First-principles data

When an initially adsorbate-free β-Ga2O3(010) surface in a rearranged configuration, with O atoms replaced at an areal density of 2.9 nm⁻², each by 2 F (periodic surface cell, 1.37 nm² in area) is calculated with HSE06//r²SCAN+rVV10 (remark: a rebuilt layer, which a real surface needn't reach), the VBM of the upper half of the slab vs. vacuum is -8.23 eV and the E_CBM − E_vac for the slab's top half is -4.17 eV. When initially bare AlN(10-10), after replacing 1.1 N per nm² by 3 Br each (0.93 nm² cell) is calculated with r²SCAN+rVV10, the VBM of the upper half of the slab vs. vacuum is -6.57 eV and the E_CBM − E_vac for the slab's top half is -3.15 eV. When initially bare rutile TiO2(110), after adsorbing 3.5 HBr per nm² (1.15 nm² cell) is calculated with HSE06//r²SCAN+rVV10 (remark: sensitive to the slab's thickness), the VBM of the upper half of the slab vs. vacuum is -7.68 eV and the E_CBM − E_vac for the slab's top half is -5.29 eV. When initially bare NiO(100) after substitution of 5.8 O per nm², each by 2 Cl (periodic surface cell, 1.38 nm² in area) is calculated with r²SCAN+rVV10 (remark: a rebuilt layer, which a real surface needn't reach), the VBM of the upper half of the slab vs. vacuum is -6.01 eV and the E_CBM − E_vac for the slab's top half is -5.56 eV. We ran r²SCAN+rVV10 on the hydroxylated (0001) surface of α-Al2O3, carrying 15.3 bridging OH per nm², with 4.4 HCl per nm² adsorbed (periodic surface cell, 1.37 nm² in area) and found that its VBM of the upper half of the slab vs. vacuum is -8.29 eV and its E_CBM − E_vac for the slab's top half is -1.98 eV. We ran r²SCAN+rVV10 on rearranged fluorinated m-HfO2(-111) with surface F, after 2.3 O/nm² are each replaced by 2 F (periodic surface cell, 1.31 nm² in area) (remark: a rebuilt layer, which a real surface needn't reach) and found that its VBM of the upper half of the slab vs. vacuum is -9.19 eV and its E_CBM − E_vac for the slab's top half is -3.67 eV. When Si0.5Ge0.5(100)-(2×1) with one H per dimer atom, after substituting Br for 6.5 H per nm² (periodic surface cell, 1.23 nm² in area) is calculated with HSE06//r²SCAN+rVV10 (remark: one random arrangement of the alloy; r2SCAN+rVV10 missed its lab check on level shifts), the VBM of the upper half of the slab vs. vacuum is -6.25 eV and the E_CBM − E_vac for the slab's top half is -4.59 eV. When an originally pristine α-quartz SiO2(0001) siloxane surface that has adsorbed 7.0 HBr per square nanometer (periodic surface cell, 1.44 nm² in area) is calculated with r²SCAN+rVV10 (remark: a rebuilt layer, which a real surface needn't reach), the VBM of the upper half of the slab vs. vacuum is -7.06 eV and the E_CBM − E_vac for the slab's top half is -3.19 eV. When hydroxylated bixbyite In2O3(111) (3.4 bridging OH/nm²) after adsorption of 0.6 HF/nm² (periodic surface cell, 1.78 nm² in area) is calculated with HSE06//r²SCAN+rVV10, the VBM of the upper half of the slab vs. vacuum is -6.78 eV and the E_CBM − E_vac for the slab's top half is -4.06 eV. When Cl/β-Si3N4(10-10) (4.5 adatoms per nm² on the initially bare surface) (periodic surface cell, 1.32 nm² in area) is calculated with HSE06//r²SCAN+rVV10 (remark: a rebuilt layer, which a real surface needn't reach), the VBM of the upper half of the slab vs. vacuum is -7.28 eV and the E_CBM − E_vac for the slab's top half is -3.18 eV. We ran r²SCAN+rVV10 on Si(110), with one H on each top Si atom, after replacing 2.4 H per nm² by Cl (1.25 nm² cell) (remark: this method missed its lab check on level shifts) and found that its VBM of the upper half of the slab vs. vacuum is -5.29 eV and its E_CBM − E_vac for the slab's top half is -4.07 eV. When hydroxylated monoclinic ZrO2(-111), with 4.5 bridging OH per nm², after replacing 4.5 OH per nm² by Cl (1.33 nm² cell) is calculated with r²SCAN+rVV10, the VBM of the upper half of the slab vs. vacuum is -7.60 eV and the E_CBM − E_vac for the slab's top half is -3.71 eV. We ran HSE06//r²SCAN+rVV10 on OH-bearing a-InGaZnO4 + 0.9 HF(ads)/nm² in a rearranged geometry (periodic surface cell, 1.16 nm² in area) (remark: one patch of a glass that a learned potential made) and found that its VBM of the upper half of the slab vs. vacuum is -7.43 eV and its E_CBM − E_vac for the slab's top half is -4.03 eV. When 4H-SiC(0001), with one H on each top Si atom, after replacing 9.2 H per nm² by F (0.98 nm² cell) is calculated with r²SCAN+rVV10 (remark: a rebuilt layer, which a real surface needn't reach; on the hexagonally stacked one of this polytype's two terraces; this method missed its lab check on level shifts), the VBM of the upper half of the slab vs. vacuum is -8.10 eV and the E_CBM − E_vac for the slab's top half is -5.30 eV. When the GaN(0001) surface precovered with 3/4 ML OH and 1/4 ML H2O atop Ga, with 1.0 HCl per nm² then adsorbed (periodic surface cell, 1.05 nm² in area) is calculated with HSE06//r²SCAN+rVV10 (remark: the polar slab has an unscreened field; the starting surface has a lower form), the VBM of the upper half of the slab vs. vacuum is -7.54 eV and the E_CBM − E_vac for the slab's top half is -3.30 eV.